DFT results

At the DFT-r2SCAN level, Ba4As2S (space group Fd-3m) shows an energy of formation of -1.55 eV per atom.
At the GAM level, AcOH (space group R-3m) shows a calculated smallest direct gap of 3.812 eV.
At the DFT-PBEsol level, a sheet of InGaSSe (+0.75% biaxial strain in its plane) shows a hole mass (harmonic mean over directions) of 0.658 m_e, an energy relative to the unstrained cell of 0.495 meV/atom and a mean in-plane stress, positive in tension of 0.312 N/m.
At the DFT-r2SCAN level, AlMnNb (space group P6₃/mmc) (FM spin arrangement) shows a density of states within about 0.4 eV of the Fermi level of 0.549 states/eV per atom, a spin polarisation near the Fermi level of 7.93 % and a largest spin moment on one atom of 3.457 μB.
At the MACE-MPA-0 (machine-learned potential) level, Ta5TiGa2C2 (space group Amm2) shows an energy of formation of -0.52 eV per atom.
At the DFT-r2SCAN level, zircon-type yttrium orthovanadate shows a mean electron mass of 1.19 electron masses.
According to DFT-HSE06, MoBaCl₆ (space group R-3) has a net moment of 0.25 μB per atom.
According to MACE-MPA-0 (machine-learned potential), NiSc₂Ca (space group P4/mmm) has an energy of formation of -0.13 eV per atom.
According to PBEsol+DMFT, Zr2FeIn3 (space group P63/mmc) (remark: not the ground state) has a largest lasting moment of a d shell in the paramagnet of 1.805 μB, a largest instantaneous moment of a d shell of 2.346 μB and a mass enhancement of the quasiparticles of 2.296.
At the rVV10 level, CdLi₂Ge (space group Fm-3m) shows an elastic constant C44 of 36.63 GPa and a Poisson's ratio (Hill average) of 0.310.
At the BEEF-vdW level, NiAu2Sn4 (space group C2/m) (remark: doubtful: it includes the strain energy of another functional's geometry) shows an energy of formation of -0.12 eV per atom.
At the HSE06+D3 level, C6H12Bi2O8 (space group P-1) shows a volume of 12.0 Å³ per atom.